First-principles data

wurtzite BeO, B–F defect pair (B(Be)–F(O)), charge state +1, Cs symmetry by HSE06 at r²SCAN's lattice => mean distance from B to 3 O neighbours (for the defect's B) 1.499 Å, mean distance from F to 3 Be neighbours (for the defect's F) 1.664 Å
MgO (Fm-3m), B on Mg's site next to Li on Mg's site, charge 0, Cs symmetry by r²SCAN => mean distance from B to 3 O neighbours (for the defect's B) 1.408 Å, mean distance from Li to 2 O neighbours (for the defect's Li) 1.997 Å, net spin moment 0 μB